Simulation summary

r2SCAN gives fluorine at the Σ9 (221)[11̄0] symmetric tilt grain boundary in fcc rhodium (substitutional at a Rh site 1.2 Å from the GB plane, one solute per 0.87 nm²) (remark: this method missed its lab check) a dopant or impurity segregation energy, bulk Rh substitutional site as zero (negative if trapped) of -0.76 eV.